Task: estimate the rev-vdW-DF2//r2SCAN+rVV10 result for the reaction SnCl4(g) → SnCl3* + Cl* (dissociative adsorption) at the two atoms of the upper terrace's last dimer (bare Si and bare Si) on otherwise H-terminated Si(001)-(2×1) with rebonded SB steps (4.73 nm² cell) (remark: not checked against measurements; a bare dimer is flat rather than buckled in some state).
Answer: reaction energy from separated reactants to product -3.03 eV

Task: estimate the r2SCAN result for Ta on Hf's site next to interstitial H in monoclinic HfO2 (P21/c) (charge 0, C1 symmetry, local vibrational mode: the 2nd highest of 3).
Answer: proportion of the vibrational mode's kinetic energy localised on the hydrogen of the defect 0.95 and modal KE fraction (O neighbour, 2.13 Å from defect H) 0.03

Task: estimate the HSE06-D3(BJ)//r2SCAN+rVV10 with a CCSD(T) cluster correction result for the reaction Si2H6(g) → SiH3* + SiH3* (dissociative adsorption; SiH3 goes to the As atom and SiH3 to the Si atom) at the two atoms of one dimer (bare Si and bare As) on otherwise H-saturated Si(001)(2×1) (2.36 nm² cell) (remark: not checked against measurements).
Answer: E_ads before reaction (negative = bound) -0.41 eV

Q: What does PW6B95-D3(BJ)//ωB97X-D3(BJ) give for the reactant complex of the gas-phase reaction SiCl3(CH2CH2CH3) + Si(OH)2(OSiH3)2 → Si(OH)(OSiH3)2(OSiCl2(CH2CH2CH3)) + HCl (singlet; second reactant: a molecular model of a geminal silanol; surface modeled: silica) (remark: not checked against measurements)?
A: The relative enthalpy at 298 K (vs. separated reactants) is -29.5 kJ mol⁻¹.

Q: What does HSE06-D3//r2SCAN+rVV10 give for acetic acid adsorbed on chlorinated rutile TiO2(110), with 2.6 terminal Cl and 2.6 bridging Cl per nm² (coverage 0.87 per nm², intact) (remark: not checked against measurements; depends on the slab's thickness)?
A: The binding energy to the surface (negative if bound) is -1.64 eV.

Task: estimate the rev-vdW-DF2 result for one Li atom on free-standing monolayer 1H-NbS2 with one S vacancy in the upper face (at the transition state for passing through).
Answer: Δz from the sheet mid-plane (positive upward) 0.25 Å, q_Bader(Li) 0.86 e, μ_Li (Hirshfeld) 0.00 Bohr magnetons, total spin moment M_tot 0 Bohr magnetons, nearest-neighbour Li–S distance 2.25 Å and nearest-neighbour Li–Nb distance 2.82 Å

Q: What does r2SCAN-D4//PBE0-D3(BJ) give for the gas-phase reaction Ru(EtCp)2 + H2 → Ru(EtCp)H + EtCpH (remark: not checked against measurements; the saddle lies below the separated products; oxidative addition wasn't searched)?
A: The Δ‡H (one step, 298 K, from separated reactants) is 258.4 kJ mol⁻¹.

Task: estimate the r2SCAN+rVV10 result for the reaction SiH2* → SiH* + H* (decomposition of an adsorbed fragment; the group's H moves to a surface Ge atom that is bonded to its site) bridging neighbouring atoms of two dimers in one row (Ge and Ge) on otherwise bare Ge(001)-(2×1) (2.56 nm² cell) (remark: not checked against measurements).
Answer: ΔE_rxn 0.38 eV and reaction energy into the product at the optimal site identified -0.26 eV

Q: What does BEEF-vdW on rev-vdW-DF2 geometries give for an ordered monolayer of the silanetriol C2H8O3Si (O-H* + R-Si(OH)3 → O-Si(OH)2R* + H2O, R = ethyl) on β-Si3N4(0001) substrate with 6.0 OH sites/nm² and 6.0 NH sites/nm² (2 molecules per nm², 1 per cell) (remark: not checked against measurements; the silanes aren't cross-linked)?
A: The average reaction energy per adsorbate (uncoated surface and gas as reference, negative = favourable) is -0.64 eV.

Q: What does scalar-relativistic r2SCAN give for the Ti + Rb system (two neutral atoms in free space) (lowest electronic state found, spin-unrestricted)?
A: The net number of unpaired spins at a separation of 1.3 Å is 3, the net number of unpaired spins at a separation of 1.4 Å is 3, the net number of unpaired spins at a separation of 1.5 Å is 3, the net number of unpaired spins at a separation of 1.6 Å is 3, the net number of unpaired spins at a separation of 1.8 Å is 3 and the net number of unpaired spins at a separation of 2 Å is 3.

Task: estimate the optB88-vdW//rev-vdW-DF2 result for the reaction BH3* → BH2* + H* on Ir(111) precovered with 7.8 F per nm² (1.03 nm² cell) (remark: the same calculation in rev-vdW-DF2 missed its lab check on clean surfaces' barriers; any barrier to entering the layer is left out; no saddle was found on the path).
Answer: peak energy of the proposed reaction pathway with respect to the gaseous reactant -2.31 eV

Task: estimate the r2SCAN result for an O atom (bonded to 1 In, 1 Ga and 1 Zn; 3.28 Å from the defect) at an O vacancy holding one H (charge -1; as H on metal; the missing O was bonded to 1 In and 2 Zn; nearest metals Zn at 1.9 Å, In at 2.4 Å, Zn at 2.8 Å, Ga at 3.2 Å and Ga at 3.4 Å) in a-InGaZnO4 (low density, 5.24 g/cc) (remark: such values missed their lab check; a learned potential made the glass; metals trap two of the electrons, and in HSE06 such forms are almost never as stable as charge +1).
Answer: C_Q (e²qQ/h) of ¹⁷O 3.68 MHz and quadrupolar asymmetry 0.61

Task: estimate the HSE06 + transition-state theory with a kT/h prefactor result for a non-defective In–O linkage near the a-SiO2/a-InGaZnO4 heterointerface (model 2) (0.2 Å into the amorphous SiO2 from interface 2, total charge 0, reaction: In-O + H2 → In-H + H-O) (remark: one path at one site in one model; may include a change elsewhere in the stack; not checked against measurements).
Answer: log10(k_f/s⁻¹) with zero-point energy correction at 125 °C -3.4, log10(k_f/s⁻¹) with zero-point energy correction at 400 °C 3.5, log10 of the backward rate constant in s⁻¹, including ZPE correction, at 125 °C 10.3 and log10 of the backward rate constant in s⁻¹, including ZPE correction, at 400 °C 11.6

Task: estimate the r2SCAN result for La-doped wurtzite GaN with La on 33.3% of cation sites ((0001) film at -1% biaxial strain, one quasi-random Ga32La16N48 cell) (remark: the same calculation in r2SCAN+rVV10 missed its lab check).
Answer: in-plane optical dielectric constant (perpendicular to c) 6.81 and high-frequency dielectric constant parallel to the c axis 6.86

Q: What does r2SCAN give for an aluminum substitutional on gallium (Al_{Ga}) in beta-gallium oxide (charge 0, on the Ga site with 6 O at 1.94 to 2.07 Å)?
A: The q_Bader(O) averaged over 4 atoms 1.9 Å from the defect center is -1.40 e, the q_Bader(O) averaged over 2 atoms 2.0 Å from the defect center is -1.38 e, the q_Bader(Ga) averaged over 2 atoms 3.0 Å from the defect center is 1.99 e, the q_Bader(Ga) averaged over 2 atoms 3.1 Å from the defect center is 2.00 e, the q_Bader(Ga) averaged over 5 atoms 3.3 Å from the defect center is 1.91 e and the O Bader charge (one atom, 3.4 Å from the defect center) is -1.30 e.

Task: estimate the ωB97M-V//ωB97X-D3(BJ) result for the gas-phase dissociation AuMe(CNMe)⁻ → AuMe + CNMe⁻ (as loosely held pieces) (CNMe: methyl isocyanide) (remark: not checked against measurements).
Answer: ΔE_diss(0 K) 2.10 eV

Q: What does DD-PBE0 give for oxygen vacancy in amorphous In–Zn–O (In:Zn = 2:1) (168-atom sample no. 5) (remark: a learned potential made the glass; not checked against measurements; corrected for the glass's own relaxation)?
A: The thermodynamic (+2/0) level measured downwards from the conduction band minimum, with the site optimized separately for each charge state is -0.26 eV.

Task: estimate the r2SCAN result for an O atom (bonded to 1 In and 2 Zn; 3.67 Å from the defect) at interstitial H (charge +1; as a hydroxyl; nearest metals Ga at 2.4 Å, Ga at 2.4 Å, In at 2.9 Å, In at 3.1 Å and Ga at 3.1 Å) in In-Ga-Zn oxide (amorphous, 2:2:1 metal atomic ratio) (remark: such values missed their lab check; a learned potential made the glass).
Answer: C_Q (e²qQ/h) of ¹⁷O 5.34 MHz and quadrupolar asymmetry 0.88

Task: estimate the r2SCAN with semicore states result for an O atom (bonded to 3 Ga and 1 Zn at 1.91 to 2.15 Å) in amorphous In-Ga-Zn oxide (In:Ga:Zn = 1:2:1) (defect-free, quenched sample 4) (remark: such values missed their lab check; a learned potential made the glass).
Answer: C_Q (e²qQ/h) of ¹⁷O -3.19 MHz

Task: estimate the HSE06 result for a nitrogen substitutional on silicon (N_{Si}) in zinc blende Si0.5Ge0.5 (an ordered alloy, charge 0, spin 1/2, about Td symmetry, nucleus: Ge with 4 Si at 2.40 Å, 5.71 Å from the atom with the most spin, mean of 12 alike).
Answer: integrated spin magnetization in the atom's Voronoi volume 0.000 electrons

Q: What does LAK on r2SCAN geometries give for an O atom (bonded to 1 In and 3 Zn; 3.74 Å from the defect) at interstitial H (charge -1; as a hydroxyl; nearest metals In at 2.5 Å, Zn at 2.7 Å, In at 2.8 Å, In at 2.8 Å and In at 3.1 Å) in In-Ga-Zn oxide (amorphous, 2:1:3 metal atomic ratio) (remark: such values missed their lab check; a learned potential made the glass; it may ionize in a larger cell; metals trap two of the electrons, and in HSE06 such forms are almost never as stable as charge +1; includes a lasting rearrangement of the glass; the sign means little, as η is near 1)?
A: The C_Q (e²qQ/h) of ¹⁷O is 1.98 MHz.

Task: estimate the PBEsol result for Ti substituting for Si at the (112)[1-10] symmetric tilt grain boundary in C11b MoSi2 (one solute atom per 0.82 nm²) (remark: not checked against measurements).
Answer: Rice-Wang change in work of separation per solute atom, solute left in its as-cleaved position (negative if embrittling) 0.73 eV

Q: What does ωB97M-V//ωB97X-D3(BJ) give for gaseous Ir(CO)2 (name: dicarbonyliridium) (remark: not checked against measurements; a ground state's spin is unsure; the ion may have a lower form)?
A: The adiabatic ionization energy is 8.48 eV.

Q: What does r2SCAN+rVV10 give for the reaction MoCl5 → MoCl4* + Cl* at a full inhibitor layer of 1-hexyne (bound by BuCCH → C6H9* + ½ H2; 5.4 per nm²), less one molecule per cell, on bare tungsten(110) (1.48 nm² cell) (remark: not checked against measurements; an unconfirmed saddle; other bonds change too; the adsorbed precursor is ionized, so this holds only at about one per cell; the inhibitors move aside, over an unknown barrier; the top may be a constrained point on the way into the layer)?
A: The activation energy from the adsorbed state is 0.46 eV.

Q: What does r2SCAN give for interstitial Cu at the prismatic stacking fault on (11-20) in GaN (P63mc) (with a shift of 1/2[1-101], charge +1) (remark: not checked against measurements)?
A: The E_seg at the most favorable fault site, negative for attraction to the fault is -2.462 eV.

Q: What does PBE0-D3(BJ)/SMD//B3LYP-D4 give for the aqueous cleavage of the Si-O bond of Si(CH3)3-OSiH3 (a cluster model of a low-k organosilicate) by acid hydrolysis with H3O⁺ (3 further explicit waters, etchant at 1 mol/L, direct path with no adduct) (remark: this method missed its lab check; the change with temperature is unreliable; probably too high, as the hydronium must stay beside the bond)?
A: The log10 of the Eyring rate constant per bond (s⁻¹) at 80 °C and 1 M etchant is -3.0 and the log10 of the Eyring rate constant per bond (s⁻¹) at 160 °C and 1 M etchant is -1.5.

Q: What does r2SCAN-D4/SMD//B3LYP-D4 give for the reaction Si(OH)3-SiH3 + H2O (Si-Si cleavage, aqueous, Si cluster model) (2 further explicit waters, in pure water, associative path) (remark: this method missed its lab check)?
A: The ΔG_RC relative to isolated reactants (T = 25 °C) is 8.8 kJ mol⁻¹, the Gibbs free energy of the first intermediate (adduct) relative to the separated reactants at 25 °C is 81.1 kJ mol⁻¹, the second-intermediate free energy referenced to the free reactants (adduct, 25 °C) is 61.6 kJ mol⁻¹, the Gibbs energy of the third transition state relative to the separated reactants (Si-Si breaks, 25 °C) is 88.0 kJ/mol and the free energy of the product complex with respect to the isolated reactants at 25 °C is -99.8 kJ mol⁻¹.

Task: estimate the r2SCAN result for Al_i in Si-rich a-SiN:H with 13 at.% H (charge +1, mean over cells' lowest sites) (remark: this method missed its lab check; the glass is a bond-switching model).
Answer: d_NN of Al 1.57 Å

Task: estimate the r2SCAN result for an O atom (bonded to 1 In and 4 Zn; to 1 In and 3 Zn without the defect; 3.88 Å from the defect) at interstitial H (charge -1; as a hydroxyl; nearest metals Zn at 2.2 Å, Zn at 2.3 Å, In at 2.5 Å, Zn at 2.7 Å and Zn at 2.9 Å) in In-Ga-Zn oxide (amorphous, 1:1:4 metal atomic ratio) (remark: not checked against measurements; a learned potential made the glass; metals trap two of the electrons, and in HSE06 such forms are almost never as stable as charge +1; includes a lasting rearrangement of the glass; without the cell's charged background, about 0.2 eV higher per unit of positive charge; with the core hole its sign may differ).
Answer: initial-state O 1s binding energy relative to the average for oxygen in the defect-free film 0.35 eV and defect-induced initial-state shift in the O 1s binding energy of the same atom -0.20 eV

Task: estimate the HSE06 result for a Hf atom (bonded to 7 O at 2.10 to 2.31 Å; 3.0 Å into the amorphous Hf0.5Zr0.5O2 from the interface) in a stack of all-amorphous Hf0.5Zr0.5O2-on-SiO2 stack (remark: one small model of the interface).
Answer: ground-state intrinsic atomic orbital (IAO) charge on the hafnium atom 1.57 e

Q: What does RPBE give for the asymmetric 35.4° grain boundary (1 -4 1)/(-11 -4 5) (Σ27) in fcc Au (remark: not checked against measurements; sensitive to the k-points)?
A: The grain-boundary energy γ_GB is 0.37 J m⁻².

Q: What does ωB97M-V//r2SCAN+rVV10 give for the reaction O-H* + HfCl4 → O-HfCl3* + HCl (first ligand exchange) on hydroxyl-terminated α-Al2O3(0001), 15.3 bridging OH per nm² (1.37 nm² cell) (remark: not checked against measurements)?
A: The E_ads before reaction (negative = bound) is -2.85 eV and the ΔE_rxn from the separated reactants to the separated products, at the most favourable site found is -2.07 eV.